Calculated properties

- MgMnMo2O8 in P-1, 2 + 2 superlattice: SevenNet-0 (machine-learned potential) (remark: not the ground state) incompressibility 115 GPa
- MgCoPtSi2 in Amm2, 2 + 2 superlattice: DFT-r2SCAN crystal density 7.340 g cm⁻³, nearest-neighbor distance averaged over all atoms 2.421 Å, cell length a 16.98 Å, length of lattice vector b 6.678 Å, lattice constant c 5.339 Å, average nearest-neighbor distance around Pt (CN = 4) 2.421 Å
- ZrNi2SiGe in I4mm, 1 + 1 superlattice: SevenNet-l3i5 (machine-learned potential) Hill shear modulus 44.39 GPa, Young's modulus (Voigt–Reuss–Hill average) 121.7 GPa, maximum zone-centre vibrational frequency of the computational cell 404.6 1/cm, νH 0.370, polycrystalline longitudinal elastic wave velocity vl 5.500 km/s, polycrystalline transverse sound velocity 2.497 km/s
- NiPtAl4 in P4/mmm, 1 + 1 superlattice: DFT (LDA) ΔHf -0.68 eV/atom
- MoS2 in R-3m: r2SCAN-L (remark: doubtful: it includes the strain energy of another functional's geometry) ΔHf -0.71 eV/atom [experimental value: MoS2 (P63/mmc): formation enthalpy = -65.8 kcal/mol (298 K)]
- KNaNb2O6 in P4mm, 2 + 2 superlattice: DFT-HSE06 calculated energy band gap 2.92 eV
- BaSrZr2As4 in P-6m2, 1 + 1 superlattice: SevenNet-0 (machine-learned potential) elastic-constant Debye temperature TD 230.1 K
- HfNbS2Te2 in P3m1: r2SCAN+rVV10 ΔHf -1.11 eV/atom
- Zr2CuRh in Cmmm, 2 + 2 superlattice: DFT (LDA) net magnetization 0.00 μ_B/atom
- NiZnGa in P42/mmc: PBEsol+DMFT largest local d moment surviving at long times in the paramagnet 0.043 μB, maximum equal-time d-shell moment 0.944 μB, ratio of the quasiparticle effective mass to the band mass 1.131
- LaAuCuGa2 in P4/nmm: DFT-r2SCAN (remark: doubtful: it includes the strain energy of another functional's geometry) ΔHf -0.62 eV/atom
- Co2Cu3Pd3 in Pmmm, 1 + 1 superlattice: DFT-HSE06 (remark: doubtful: it relaxed to a cell whose proportions differ from the given one's by over 8%) calculated energy band gap 0.00 eV
- TiRu3Al2 in Cmmm: optB88-vdW (remark: doubtful: it includes the strain energy of another functional's geometry) ΔHf -0.73 eV/atom
- Hf4Au2AlIn in P4/mmm, 1 + 1 superlattice: SOGGA atomic volume 18.7 Å³ per atom
- Pd2AlGa in P4/mmm, 1 + 1 superlattice: DFT (LDA) atomic volume 13.9 Å³ per atom
- CrMnP2 in Pmn21: SevenNet-0 (machine-learned potential) Hill shear modulus 56.45 GPa, Young's modulus (Voigt–Reuss–Hill average) 149.0 GPa, maximum zone-centre vibrational frequency of the computational cell 407.6 1/cm, νH 0.319, polycrystalline longitudinal elastic wave velocity vl 6.036 km/s, polycrystalline transverse sound velocity 3.110 km/s